Calculated properties

r2SCAN gives a La<sub>3</sub>Y<sub>2</sub>(0001) slab (R-3m) (14.6 Å film) a theoretical E<sub>g</sub> of 0.0 eV. PBEsol gives a neutral missing silver atom (14-fold site) in LaAg<sub>6</sub>Al<sub>2</sub> (P4/mmm) (36-atom cell, from the pure elements) an energy of formation of 1.0 eV. r2SCAN-L gives a gallium-on-zinc substitution (site 2 of 2) in CdHgZnS<sub>3</sub> (Pmm2) (1 in 4) (remark: doubtful: it includes the strain energy of another functional's geometry) a ΔE<sub>sub</sub> of 0.8 eV. AM05 predicts that the neutral indium self-interstitial in Ca<sub>2</sub>InBi<sub>5</sub> (I4/mmm) (32-atom cell) has an average DOS within approximately ±0.4 eV of the Fermi level of 0.483 states/eV per atom.